Calculated properties

According to DFT (r2SCAN), Sc3CO2 in Immm (species: Ag O2) has an energy given off on taking up solid Ag of 0 eV per Ag atom, a first-step mass gain due to Ag uptake of 0.0 %, an exothermicity of the O₂ uptake reaction of 11.52 eV per molecule and an O₂ uptake by weight in the first reaction step of 4.5 %.